Q: What does r2SCAN molecular dynamics give for the recoil ejection of S from the surface of initially clean Mo(110) surface with S at a coverage of 14.3 × 10¹⁴ cm⁻² (individual trajectory of sulfur recoiling perpendicularly outward from the very top of the slab, initial kinetic energy 6.231 eV, 1 S–Mo bond to the surface, 0 K, 0.84 nm² cell)?
A: The kinetic energy of the S along the normal (at 127.18 fs) is 0.26 eV.

Task: estimate the r2SCAN molecular dynamics result for the recoil ejection of S from the surface of MoS$_2$ monolayer with 5.7 added O atoms/nm² (kick along the outward normal to the S atom, which has 2 S-Mo and 1 S-S bonds to the surface and lies 4.55 Å below the highest atom, 1.40 nm² cell at 0 K, one trajectory after a recoil of 6.802 eV).
Answer: kinetic energy of the S along the normal (at 8.56 fs) 5.64 eV, kinetic energy of the S along the normal (at 18.58 fs) 3.82 eV, kinetic energy of the S along the normal (at 28.56 fs) 2.74 eV, kinetic energy of the S along the normal (at 42.61 fs) 2.00 eV, kinetic energy of the S along the normal (at 58.8 fs) 1.42 eV and kinetic energy of the S along the normal (at 76.29 fs) 1.12 eV